PBEsol ΔSCF on r²SCAN+rVV10 geometries run on clean Ru(0001) surface, surface Ru atom (bonded to 9 Ru, and to C of the adsorbate; 0.1 Å above the adsorbate-free surface's top heavy atom) beside intact adsorbed CO, coverage 0.99 per nm² finished: core-level Ru 3d5/2 binding energy (from the Fermi level, calibrated to one measured line) = 279.88 eV, core-level Ru 3d5/2 binding-energy shift (relative to the substrate's own line) = -0.12 eV
ωB97M-V//ωB97X-D3(BJ) run on WS⁺ formation from gas-phase WOS (e⁻ + WOS → WS⁺ + O + 2e⁻) (remark: not checked against measurements; a ground state's spin is unsure; spin-contaminated) finished: thermochemical threshold energy at 0 K = 14.48 eV
r²SCAN+rVV10 run on free-standing rock-salt (Fm-3m) AlN(100) slab with 4 cation layers, bare (remark: the same calculation in HSE06 missed its lab check; the k-mesh can miss a band edge) finished: ionisation energy (from the bulk band edge, mean of both faces) = 4.81 eV
rev-vdW-DF2 run on the reaction MoH2Cp2* + H* → MoHCp2* + H2* on Mo(110) precovered with 4.6 H per nm², 1.75 nm² cell (remark: this method missed its lab check on clean surfaces' barriers; only an estimate, as no saddle converged; the clean surface's value is doubtful; the clean surface's cell may differ in width) finished: energy of the transition state less that on the clean surface, both relative to the gas = -0.86 eV
r2SCAN run on Mo substituting for Al at the Σ3 (111)[1-10] symmetric tilt grain boundary in NiAl with the CsCl structure, substituting on the most compressed Al site, one solute atom per 0.57 nm² (remark: not checked against measurements) finished: segregation energy from a substitutional site in bulk NiAl (negative if bound) = 0.00 eV
transition-state theory on HSE06-D3(BJ)//r²SCAN+rVV10 run on amorphous Ta2O5 with 4.7 OH per nm², reaction O-H* + MoCl5 → O-MoCl4* + HCl at a full inhibitor layer of acetylacetone (enol) (bound by Hacac + OH* → C5H7O2* + H2O; 3.1 per nm²), less one molecule per cell,, 1.27 nm² cell, gas at 10 Pa (remark: not checked against measurements; one patch of a glass that a learned potential made; the slab has a lower form; with estimated vibrations) finished: Arrhenius activation energy of the reaction from the adsorbed state (400 °C) = 0.65 eV, log10 of the rate constant of the reaction from the adsorbed state in s⁻¹ (400 °C) = 8.3, log10 of the reverse rate constant in s⁻¹ (400 °C) = 5.1, log10 of the rate constant of desorption of the gaseous product in s⁻¹ (400 °C) = 13.0, log10 of the reaction probability per collision (400 °C) = 0.0
PBE0-D3(BJ)//ωB97X-D3(BJ) run on complex formed between MoO2Br2 and Si(OH)(OSiH3)3 in the gas phase before they react to yield MoO2(OH)Br and SiBr(OSiH3)3, singlet; second reactant: a molecular model of a lone silanol; surface modeled: silica (remark: not checked against measurements) finished: enthalpy at 298 K relative to the separated reactants = -40.4 kJ/mol
RPBE on rescaled r²SCAN geometries run on Cu (copper) in Fm-3m, cubic, B_i-C_i defect pair, 108-site supercell, 3.87 Å apart, sharing 1 host neighbour, B beside 6 Cu, C beside 6 Cu (remark: not checked against measurements; the lone B has another site of nearly the same energy) finished: binding energy (positive if they attract) = 0.132 eV
r2SCAN run on NbAl3 (niobium trialuminide) in I4/mmm, tetragonal finished: bulk modulus (uniform strain with no internal relaxation) = 137 GPa
DD-PBE0 + transition-state theory with r²SCAN prefactors run on H interstitial in amorphous In-Ga-Zn-O (In:Ga:Zn = 1:2:1), 171-atom sample no. 3 (remark: a learned potential made the glass; the activation energy is too high, to judge by measurements) finished: activation energy of the defect's diffusivity (charge +1, 100 to 400 °C) = 1.28 eV, log10 of the diffusivity's Arrhenius prefactor in cm²/s (charge +1, 100 to 400 °C) = -1.1
scalar-relativistic r²SCAN run on isolated V⁰–La⁰ atom pair, lowest electronic state found, relative to the separate atoms (remark: not checked against measurements) finished: interaction energy (0.3 Å apart) = 8104.4 eV, interaction energy (0.35 Å apart) = 5472.4 eV, interaction energy (0.4 Å apart) = 3856.2 eV, interaction energy (0.45 Å apart) = 2775.6 eV, interaction energy (0.5 Å apart) = 1994.2 eV, interaction energy (0.6 Å apart) = 1071.2 eV
optB88-vdW//rev-vdW-DF2 run on the reaction Mo((CH3)3CN)(NH2)* → Mo((CH3)3CN)* + NH2* on Mo/N-terminated β-Mo2N(001) (remark: the same calculation in rev-vdW-DF2 missed its lab check; the program warned about an electronic state) finished: activation barrier from the adsorbed reactant = 1.33 eV
ωB97M-V/SMD//B3LYP-D4 run on Si-N bond-breaking reaction in wet etching of silicon nitride by aqueous F⁻ (cluster model Si(NH2)3-NHSi(NH2)3), 3 further explicit waters, etchant at 1 mol/L, associative path (remark: this method missed its lab check) finished: Gibbs energy of the product complex relative to the separated reactants (25 °C) = 48.5 kJ/mol
PBE0-D3(BJ)//ωB97X-D3(BJ) run on gas-phase DEA reaction PdOCl + e⁻ → PdCl⁻ + O (remark: not checked against measurements) finished: thermochemical threshold energy at 0 K = 0.66 eV
a mean-field microkinetic model on RPBE//rev-vdW-DF2 (worse than guessing on published processes) run on thermal atomic layer deposition of Rh on Rh(211) using [RhCl(CO)2]2, O2 and H2, pulsed in that order, doses: 10 Pa for 2 s then 100 Pa for 10 s then 100 Pa for 10 s, with 5 s purges (remark: this model missed its lab check; every site acts as a step edge in the model; the model has no sink for the precursor's carbon, so any that stays limits growth; unlimited, CVD-like growth from an endless supply of gas) finished: net Rh growth per cycle (200 °C) = 18 atoms/nm², net Rh growth per cycle (300 °C) = 1400 atoms/nm²
r²SCAN on r²SCAN+rVV10 geometries run on clean Ir(111) surface, intact adsorbed Sn(NMe2)4, coverage 0.98 per nm² (remark: partly dissociated, with a bond stretched by over 18%; at best metastable, as a reacted form is lower) finished: work function with the adsorbate = 4.24 eV
HSE06 on r²SCAN geometries run on underdense amorphous InGaZnO4 of density 4.75 g/cm³, O atom (bonded to 1 In, 1 Ga and 1 Zn; 3.68 Å from the defect) at interstitial H (charge -1; as H on metal; nearest metals Zn at 1.7 Å, In at 2.2 Å, In at 2.2 Å, Ga at 2.9 Å and In at 3.3 Å) (remark: such values missed their lab check; a learned potential made the glass; usually not the lowest form at this charge; includes a lasting rearrangement of the glass) finished: quadrupole coupling C_Q of ¹⁷O = 5.96 MHz
rev-vdW-DF2 run on layer of atomic N on the Al-terminated RuAl(100) surface, 5.6 N atoms/nm² (remark: this method missed its lab check on pure metals) finished: mean adsorption energy per N atom (N taken from gaseous NH3 minus 3/2 H2, negative if exothermic) = 0.16 eV
r²SCAN with HSE06 band edges + a hydrogenic model with r²SCAN's band mass run on c-indium sesquioxide, interstitial aluminum, in the growth that favours it most, with chemical potentials relative to the elements of -3.66 eV for Al (remark: a lower state may be missing; not checked against measurements) finished: formation energy with Fermi level at valence band top (charge +2) = -2.56 eV, formation energy with Fermi level at valence band top (charge +1) = -0.06 eV, formation energy with Fermi level at valence band top (charge 0) = 2.52 eV
r²SCAN+rVV10 run on a free-standing (11-20) film of 10 cation layers cut from wurtzite (P63mc) ZnO, with 1 HF taken up on each face per 29 Å² cell (remark: not checked against measurements) finished: polar displacement in the film's middle as a share of the bulk's (along the bulk's direction) = 100 %, polar displacement of the cations relative to the anions in the film's middle (in-plane magnitude) = 0.624 Å, polar displacement of the cations relative to the anions in the film's middle (out-of-plane magnitude) = 0.000 Å
PBEsol ΔSCF on r²SCAN+rVV10 geometries run on bare W(110), Si atom (in C5H16NSi2; bonded to N and 3 C) of reacted SiMe3(NHSiMe3) (split into C5H16NSi2 (on W) and CH3 (on W)), coverage 0.88 per nm² (remark: its lab check passed, but had no case like this; other products may be lower) finished: core-level Si 2p3/2 binding energy (from the Fermi level, calibrated to one measured line) = 100.97 eV
r2SCAN run on amorphous In-Zn oxide (In:Zn = 1:3), Zn atom (bonded to 4 O; 3.99 Å from the defect) at an O vacancy (charge +2; the missing O was bonded to 1 In and 3 Zn; nearest metals In at 2.1 Å, Zn at 2.3 Å, Zn at 2.7 Å, Zn at 3.1 Å and Zn at 3.2 Å) (remark: not checked against measurements; a learned potential made the glass; without the cell's charged background, about 0.2 eV higher per unit of positive charge; with the core hole its sign may differ) finished: initial-state Zn 1s binding-energy shift (relative to its element's mean in the defect-free film) = 0.11 eV, initial-state Zn 1s binding-energy shift (relative to the same atom without the defect) = -0.09 eV
r2SCAN run on (111) intrinsic stacking fault in a zinc-blende ZnSe0.5S0.5 random alloy, without segregation finished: expansion normal to the fault = 0.02 Å
rev-vdW-DF2 run on SiH2N(C(CH3)(NCH3))(CH3) on the Ni-terminated δ-Ni2Si(100) surface (b < a < c) (remark: this method missed its lab check) finished: formation energy (against CH4(g), NH3(g), SiH4(g) and H2(g)) = 1.37 eV